According to r²SCAN, a chemically disordered alloy of ScVₓAs₁₋ₓO₄ (x = 0.75) (I4₁/amd) has an alloy mixing energy E_mix of -0.3 meV atom⁻¹, an Ω (regular solution model) of -0.008 eV per shared site, a volumetric mass density of 3.93 g/cm^3 and an excess volume relative to Vegard's law of 0.0 %. According to HSE06, germanium on the phosphorus site in BaP₁₀ (Cmc2₁) (Wyckoff site 4a, x = 0, y = 0.41, z = 0.22) has an ε(+/0) − Ev of 0.61 eV, an Ec − ε(+/0) of 1.34 eV, an ε(0/-) − Ev of 0.78 eV and an Ec − ε(0/-) of 1.17 eV. According to r²SCAN, a (100) slab of tetragonal YOF (YOF-terminated, with YOF beneath, from the bulk band edges) has an ionization energy of 5.6 eV. At the HSE06 level, the hydrogen interstitial in LaBiCu₂O₂Se₂ (P4mm) shows an ε(+/0) − Ev of 1.01 eV and an Ec − ε(+/0) of 0.00 eV. At the r²SCAN level, a (100) slab of Zr₄NiN₂ (Cmcm) (Zr₄NiN₂-terminated, with Zr₄NiN₂ beneath) shows a Ni surface-atom displacement along the outward normal, referenced to the slab center of 0.07 Å and a N surface-atom displacement along the outward normal, referenced to the slab center of -0.16 Å. According to r²SCAN, a (101) slab of YFe₂Si₂ (I4/mmm) (Y-terminated, with Fe beneath) has a vacuum work function of 2.5 eV. According to r2SCAN+rVV10, a (010) slab of Mg₂HgTe₃ (Cc) (MgHgTe₂-terminated, with Mg₂Te₂ beneath, from the bulk band edges) has an ionization energy of 5.9 eV. According to HSE06, a (101̄1) slab of Ba₄ZrO₆ (R3̄c) (O-terminated, with 2 Ba beneath, from the bulk band edges) has an electron affinity χ of -0.7 eV.